Simulation summary

ordered K0.5Rb0.5AgSe (P4mm, No. 99) | r²SCAN | volume 27.3 Å^3/atom
In4AlP4As (I-4m2) | r2SCAN+rVV10 | volume 24.9 Å^3/atom
TiAgAl3 (P3m1) | GGA-PBEsol | volume 17.8 Å^3/atom
Ti4PAsBiSb (P2/m, No. 10) | HISS+SOC | volume 18.6 Å^3/atom
In3GaNAs3 (Amm2, No. 38) | HSE | volume 23.6 Å^3/atom
ordered In0.5Ga0.5P (Cmmm, No. 65), at 6 GPa | GGA-PBEsol | volume 22.2 Å^3/atom
ordered Al0.25Sc0.25In0.5N (P2/m, No. 10) | mBEEF | volume 11.3 Å^3/atom
CdIn2SiN4 (I-42m) | GGA-PBEsol | volume 13.5 Å^3/atom